Computed values

crystal; symmetry; method; lowest optical phonon at the zone centre (negative if imaginary) [cm⁻¹]
Al4Ni2PtRu; P4mm; DFT (PBEsol); 84.82